Calculated properties

crystal, case, functional, remark, segregation energy relative to a substitutional site in bulk Al3Sc (negative = favorable segregation) [eV]
Sc-site Ti at the [001] symmetric tilt Σ5 (310) boundary in the L1₂ intermetallic Al3Sc, "substituting for Sc 0.4 Å from the boundary plane, one solute atom per 1.06 nm²", r2SCAN, not checked against measurements, 0.41